Simulation summary

When cubic barium calcium titanium oxide Ba$_3$CaTi$_4$O$_{12}$ in Im$\bar{3}$m is calculated with PBE, the effective mass of electrons is 0.59 mₑ.
When the (11-20) surface of SnSi2 in P3m1 (6.2 Å film, hydrogen-capped) is calculated with PW91, the calculated smallest direct gap is 1.480 eV.
We ran PBE+D3(BJ) on monoclinic Bi$_2$Sb$_2$SeTe$_5$ in Pm and found that its lattice parameter a is 7.438 Å, its cell parameter along the b axis is 4.294 Å, its c is 10.23 Å, its density is 7.207 g/cm3, its mean nearest-neighbor separation is 2.969 Å and its β angle of the conventional unit cell is 103.7 deg.
When a (010)-oriented surface of monoclinic Ni$_2$GeSi in P2$_1$/m (6.8 Å film) is calculated with PBEsol, the work function is 4.78 eV.
When neutral v$_{Al}$ (site 2 of 2) in trigonal Ga$_4$Al$_2$N$_5$P in P3m1 (36-atom cell) is calculated with PBE, the average nearest-neighbor outward relaxation at the defect site is 0.476 Å and the largest displacement of a host atom is 0.572 Å.
When a 2D sheet of Bi$_2$Br$_3$Cl$_3$ is calculated with LAK (remark: doubtful), the valence band maximum below the vacuum level is 7.92 eV.
When rhombohedral cesium chromium sulfide CsCrS$_2$ in R$\bar{3}$m is calculated with r2SCAN, the net magnetic moment μ is 0.75 μB/atom.
We ran r2SCAN on neutral v$_{O}$ (site 4 of 5) in a sheet of Nb$_2$O$_5$ (niobia) (28-atom cell) (remark: doubtful) and found that its valence band maximum below the vacuum level is 5.11 eV.
When a (11$\bar{2}$0)-oriented surface of rhombohedral Tl$_2$ClBr in R$\bar{3}$m (4.5 Å film) is calculated with HSE06, the calculated smallest direct gap is 4.558 eV.
When a (010)-oriented surface of hydrophilite (calcium dichloride) (13.0 Å film) is calculated with r²SCAN+D3(BJ), the valence band maximum below the vacuum level is 8.14 eV.
When trigonal In$_2$SeS in P$\bar{3}$m1 is calculated with LDA (remark: without LO-TO splitting), the highest phonon wavenumber at q = 0 (without LO–TO splitting) is 284 cm^-1.
We ran PBE on trigonal gallium aluminum nitride GaAlN$_2$ in P3m1 and found that its calculated widest band gap in the vicinity of the Fermi level is 2.391 eV and its calculated gap between the highest occupied and lowest unoccupied levels is 2.391 eV.
When neutral Ca$_{Sr}$ in tetragonal strontium calcium tantalum oxide Sr$_2$CaTa$_3$O$_9$ in P4/mmm (30-atom cell, from the pure elements) is calculated with MACE-MPA-0 (machine-learned potential), the ΔE$_f$ is 0.34 eV.
When Sn$_{In}$ in pyrochlore indium digermanate (1 in 8) is calculated with PBEsol, the energy of substitution is 1.07 eV.
We ran HSE06 on monoclinic barium lead titanium oxide Ba$_2$PbTiO$_6$ in Cm and found that its calculated widest band gap in the vicinity of the Fermi level is 2.005 eV and its calculated gap between the highest occupied and lowest unoccupied levels is 2.005 eV.
We ran PBEsol on neutral v$_{W}$ (next to 10 Si) in orthorhombic W$_2$GeSi$_3$ in Cmmm (24-atom cell) and found that its near-Fermi-level density of states (DOS, window half-width ≈ 0.4 eV) is 0.234 states/eV per atom.
We ran HSEsol on a 2D sheet of Sb$_2$S$_3$ (antimony(III) sulfide) (under -0.5% of biaxial strain in its plane) and found that its electron affinity (EA) is 4.97 eV.
When a (110)-oriented surface of chalcopyrite cadmium tin diarsenide (8.6 Å film) is calculated with SCAN, the valence band maximum below the vacuum level is 5.13 eV.
We ran PBE on SnGe2Si7 in Cm and found that its calculated gap between the highest occupied and lowest unoccupied levels is 0.132 eV.
We ran PBE+D3(BJ) on a 2D sheet of monoclinic tungsten molybdenum sulfide WMo$_3$S$_8$ in Cm (2 layers) (remark: doubtful) and found that its valence band maximum below the vacuum level is 5.32 eV.
When a (11$\bar{2}$0)-oriented surface of rhombohedral Pb$_2$SSe in R$\bar{3}$m (6.4 Å film) is calculated with PBEsol, the surface energy σ is 0.61 J/m².
When a (10$\bar{1}$0)-oriented surface of trigonal RhCo$_2$ intermetallic in P$\bar{3}$m1 (11.3 Å film) is calculated with PBEsol, the net magnetic moment μ is 1.39 μB/atom.
We ran PBE on monoclinic indium gallium aluminum nitride In$_3$Ga$_2$AlN$_6$ in Cm and found that its lattice parameter a is 12.43 Å, its cell parameter along the b axis is 3.370 Å and its c is 8.067 Å.
We ran PBEsol on a (110)-oriented surface of orthorhombic tantalum titanium silicide TaTiSi$_4$ in F222 (8.3 Å film) and found that its work function is 4.29 eV.